Calculated properties

According to PET-OMAD-S (machine-learned potential), a neutral vacant Se site (next to 3 Pb and 3 Sn) in PbSnZnSe3 [P3m1] (24-atom cell, from the pure elements) (remark: doubtful: it includes the strain energy of another functional's geometry) has an E_form of 1.96 eV. At the DFT (r2SCAN) level, a neutral Sc-on-Lu antisite in LuScNi2Sb2 [R3m] (24-atom cell, from the pure elements) shows an E_form of -0.08 eV. According to rSCAN, a neutral N vacancy (next to 6 Zr) in Hf2Zr2N3 [R3m] (28-atom cell, from the pure elements) (remark: doubtful: it includes the strain energy of another functional's geometry) has an E_form of 4.13 eV. According to PET-OMat-S+D3(BJ) (machine-learned potential), a neutral vacant In site (site 1 of 2) in In2Al3Sb5 [Cm] (30-atom cell, from the pure elements) has an E_form of 1.87 eV. At the DFT (LDA) level, a neutral vacant O site in rutile germanium(IV) oxide [P4_2/mnm] (24-atom cell, O-rich) (remark: doubtful: it includes the strain energy of another functional's geometry) shows an E_form of 5.05 eV. At the DFT (PBE) level, a neutral vacant Ga site (next to 1 As and 3 Sb) in Ga2AlAsSb2 [Cm] (36-atom cell, from the pure elements) shows an E_form of 2.20 eV. At the SevenNet-l3i5 (machine-learned potential) level, a neutral O vacancy (4-fold site) in Zr3TiO8 [I-42m] (24-atom cell, from the pure elements) shows an E_form of 5.54 eV. At the DFT (PBE) level, a neutral Se-on-S antisite in WSSe [P-3m1] (24-atom cell, from the pure elements) (remark: doubtful: it includes the strain energy of another functional's geometry) shows an E_form of 0.57 eV. According to DFT (PBEsol), a neutral vacant As site (site 1 of 2) in Al6PAs2Sb3 [Pm] (48-atom cell, from the pure elements) has an E_form of 3.44 eV. According to MACE-MPA-0 (machine-learned potential), a neutral Hf-on-Ti antisite in HfTiSi4 [P21/m] (24-atom cell, from the pure elements) has an E_form of -0.02 eV. According to DFT (r2SCAN), a neutral Ga-on-Al antisite (site 3 of 5) in GaAl5N6 [Cm] (36-atom cell, from the pure elements) has an E_form of 1.98 eV. At the PET-MAD-S 1.6 (machine-learned potential) level, a neutral N vacancy (site 4 of 4) in Hf5ZrN6 [P2/m] (24-atom cell, from the pure elements) shows an E_form of 3.22 eV. At the WC level, a neutral vacant Al site in wurtzite aluminium nitride [P6_3mc] (under -0.5% of biaxial strain in the (0001) plane, 36-atom cell, N-rich) (remark: doubtful: it includes the strain energy of another functional's geometry) shows an E_form of 6.68 eV. At the AM05 level, a neutral vacant Hg site (site 3 of 3) in Hg4SnGeSe8 [C2] (28-atom cell, from the pure elements) (remark: doubtful: it includes the strain energy of another functional's geometry) shows an E_form of 1.40 eV. According to DFT (LDA), a neutral Al-on-P antisite (next to 4 Al) in Al2GaP3 [P3m1] (24-atom cell, from the pure elements) (remark: doubtful: it includes the strain energy of another functional's geometry) has an E_form of 3.69 eV. According to revPBE, a neutral Ge-on-Si antisite in SiGe [Pmma] (32-atom cell, Ge-rich) (remark: doubtful: it includes the strain energy of another functional's geometry) has an E_form of 0.08 eV. At the rSCAN level, a neutral vacant Si site in willemite-II trisilicon tetranitride (28-atom cell, Si-rich) (remark: doubtful: it includes the strain energy of another functional's geometry) shows an E_form of 10.64 eV. At the PBE+D3(BJ) level, a neutral vacant S site in HfSnS2Se2 [P2/m] (under +0.5% of biaxial strain in the (100) plane, 24-atom cell, from the pure elements) shows an E_form of 1.71 eV. At the MACE-MPA-0 (machine-learned potential) level, a neutral H interstitial in fluorite-type SrCl2 [Fm-3m] (24-atom cell, Sr-rich) shows an E_form of 2.31 eV. At the PBE+D3(BJ) level, a neutral In-on-P antisite (next to 1 Ga and 3 In) in In4GaP2Sb3 [Cm] (30-atom cell, from the pure elements) (remark: doubtful: it includes the strain energy of another functional's geometry) shows an E_form of 1.64 eV. At the DFT (PBE) level, a neutral Si vacancy (site 1 of 2) in GeSi3O8 [C2/m] (36-atom cell, from the pure elements) (remark: doubtful: it includes the strain energy of another functional's geometry) shows an E_form of 13.37 eV. According to DFT (PBEsol), a neutral As-on-P antisite (site 6 of 6) in Al5InGa2P6As2 [P1] (32-atom cell, from the pure elements) has an E_form of 0.23 eV. At the PET-OMAD-S (machine-learned potential) level, a neutral Ga-on-As antisite in GaAl2AsSb2 [Cm] (30-atom cell, from the pure elements) shows an E_form of 2.04 eV. At the DFT (PBEsol) level, a neutral S vacancy in CaSO4 [Pmn21] (24-atom cell, from the pure elements) shows an E_form of 14.01 eV.